Simulation summary

Compound	System	Functional	Remark	log10 of the reverse reaction rate per site in s⁻¹ at unit coverages and 300 °C
reaction Al(CH3)3* → Al(CH3)2* + CH3* on Al-terminated RuAl(100) precovered with 1.9 chd per nm²	1.61 nm² cell, chd: 1,3-cyclohexadiene	harmonic transition-state theory on r²SCAN+rVV10//rev-vdW-DF2	the same calculation in rev-vdW-DF2 missed its lab check on clean surfaces' barriers; the program warned about an electronic state	6.3